First-principles data

compound, symmetry, method, remark, mixing energy relative to ZrTiS₂Se₂ and HfTiS₂Se₂ in the P2/m structure [meV/atom]
HfZrTi₂S₄Se₄, C2/m, TPSS, doubtful: it includes the strain energy of another functional's geometry, 0.210